DFT results

DD-PBE0 on HSE06 geometries gives a Bi atom occupying a Ga lattice site (Bi_Ga) in β-gallium sesquioxide (charge +1, spin 1/2, on the Ga site with 6 O at a mean 2.00 Å, about Cs symmetry, nucleus: Bi with 6 O at 2.14 to 2.25 Å, part of the defect and with the most spin) (remark: the isotropic part lacks core polarization) an isotropic hyperfine constant a_iso of bismuth-209 of 30268 MHz and a b for ²⁰⁹Bi (A∥ = a + 2b) of -10.0 MHz.

PBEsol on HSE06 geometries gives Bi on Si's site next to Zn on Si's site in diamond cubic Si (space group Fd-3m) (charge 0, spin 1/2, about Cs symmetry, nucleus: Bi with 3 Si at 2.61 to 2.63 Å and 1 Zn at 2.66 Å, part of the defect, 3.82 Å from the atom with the most spin) (remark: probably depends on the cell's size; rough, as it's sensitive to the k-mesh; the isotropic part lacks core polarization) an isotropic hyperfine constant a_iso of bismuth-209 of -51.9 MHz and a b for ²⁰⁹Bi (A∥ = a + 2b) of 12.3 MHz.